Task: estimate the r2SCAN result for ScYSr3As4 in Cmc21.
Answer: theoretical band gap 0.23 eV

Q: What does r2SCAN give for MoNb2O6 in Pna21?
A: The largest atomic moment is 1.01 μB, the magnetisation is 0.00 T and the lead of parallel spins over the best other order is -36 meV per magnetic atom.

Task: estimate the r2SCAN result for In2SiO3 in Pmma.
Answer: volume 17.6 Å³ per atom

Q: What does PBEsol+DMFT at 600 K with J = 0.3 eV and a fixed double counting give for Ni6CoLa12 in Im-3 (j: 0.3, double counting: fixed, bands: pbesol, kelvin: 600)?
A: The magnetic ions' share of the states at the poorer edge of the gap by DMFT, taken as 0 if there is no gap or a wide band sets it is 0.00 %.

Q: What does r2SCAN+rVV10 give for InMgAsTe in Pmn21?
A: The formation energy is -0.66 eV per atom.

Task: estimate the r2SCAN result for indium in R-3m (spin polarization neglected).
Answer: density 7.02 g/cm³, cohesive energy 2.40 eV/atom and states at Fermi level 0.395 per eV per atom
As measured, In (I4/mmm) has a cohesive energy of 58 kcal/mol (298 K). As measured, In (face-centred tetragonal, I4/mmm) has a density of 7.3 g/cm³ (293.2 K).

Q: What does r2SCAN give for Li5RuO4 in C2/m?
A: The density is 3.31 g/cm³, the energy above competing phases is 13 meV/atom and the cohesive energy is 4.36 eV/atom.

Q: What does r2SCAN+rVV10 give for sulfuryl fluoride in Fmm2?
A: The bulk modulus is 11 GPa.

Q: What does r2SCAN give for TaPt in Pmma?
A: The bulk modulus is 263 GPa.

Q: What does r2SCAN give for kaliochalcite (Cu2KH3S2O10)?
A: The formation energy is -1.35 eV per atom.

Q: What does r2SCAN+rVV10 give for In2Tl4Se5(10-11) surface in P31m?
A: The surface energy is 0.37 J/m².

Task: estimate the r2SCAN+rVV10 result for Sc2Te2S in C2/c.
Answer: net magnetic moment 0.00 μB per atom